amorphous InGaZnO4 of low density (5.53 g/cm³), Zn atom (bonded to 4 O at 1.90 to 2.07 Å), defect-free, quenched sample 6 / HSE06 on r2SCAN geometries (remark: such values missed their lab check; a learned potential made the glass) / ⁶⁷Zn C_Q: -27.8 MHz